First-principles data

At the HSE06 level, Re substituting for Al in Ti3AlC (space group R-3m) (1 in 7) shows a density of states within about 0.4 eV of the Fermi level of 0.405 states/eV per atom. According to r2SCAN+rVV10+SOC, a cadmium dopant on an indium site (site 2 of 2) in In$_3$Ga$_2$AlAs$_6$ (space group No. 3) (1/6 substitution) (remark: doubtful: it includes the strain energy of another functional's geometry) has a substitution energy of 1.00 eV. At the MACE-MPA-0 (machine-learned potential) level, Ni4SmSn2 (space group I4/mcm) shows a bulk modulus of 116 GPa. According to PBEsol+DMFT, PdTeO3 (space group P21/m) has a largest lasting moment of a d shell in the paramagnet of 0.000 μB and a largest instantaneous moment of a d shell of 0.800 μB.